{"compound": "amorphous Al2O3 with 7.2 OH per nm²", "system": "full inhibitor layer of butylphosphonic acid (bound by BuPO3H2 + OH* → PC4H10O3* + H2O), 1.11 nm² cell, 5.4 molecules per nm²", "method": "ωB97M-V//r2SCAN+rVV10", "remark": "r2SCAN+rVV10 missed its lab check on layers' densities and losses; one patch of a glass that a learned potential made; the slab has a lower form", "reaction energy per molecule, averaged over the layer [eV]": -1.32, "ΔE for re-adding the most weakly bound molecule to the layer [eV]": -1.50}
{"compound": "gas-phase dissociative electron attachment e⁻ + HfCp(OH)2 → Hf(OH)2 + Cp⁻", "method": "r2SCAN-D4//ωB97X-D3(BJ)", "remark": "not checked against measurements", "Eth (thermochemical, 0 K) [eV]": 2.89}